Simulation summary

an estimate of Eu²⁺'s light (r2SCAN+U ΔSCF and a learned potential's force constants) predicts that ordered Ba0.6Sr0.4F2 (R-3m) (site: Ba) has an estimated Stokes shift of Eu²⁺ of 0.27 eV and an estimated width of Eu²⁺'s emission band at 300 K of 210 meV. an estimate of Eu²⁺'s light (r2SCAN+U ΔSCF and a learned potential's force constants) predicts that Ba2YTaO6 (Fm-3m) has an estimated Stokes shift of Eu²⁺ of 0.33 eV and an estimated width of Eu²⁺'s emission band at 300 K of 237 meV.